First-principles data

BaSr3Ga2Nb2O12 (Ibam); r2SCAN meta-GGA; ΔH_f -2.96 eV per atom
Nd3BeAlSe3S4 (P63mc); r2SCAN meta-GGA; ΔH_f -1.90 eV per atom
Sc2VO4 (P-1); r2SCAN meta-GGA; ΔH_f -3.34 eV per atom
RbAgPtS3 (P21/m); r2SCAN meta-GGA; ΔH_f -0.55 eV per atom
ZnGa2TiN4 (Pmn21); HSE06 hybrid DFT; ΔH_f -0.74 eV per atom
Mg3Cu2 (P4_132); DFT-LDA; ΔH_f -0.05 eV per atom
Li2HfN2 (P-3m1); r²SCAN+D4; ΔH_f -1.40 eV per atom
GdY17Ga6O36 (P1); r2SCAN meta-GGA; ΔH_f -3.44 eV per atom
GdMgBO4 (Pnma); r2SCAN meta-GGA; ΔH_f -3.14 eV per atom
Ni2CuZn2Pb (P4/nmm); r2SCAN meta-GGA; ΔH_f -0.02 eV per atom
KHf2TiN4 (R-3m); r2SCAN meta-GGA; ΔH_f -1.61 eV per atom
GaTi17O36 (Cmmm); r2SCAN meta-GGA; ΔH_f -3.22 eV per atom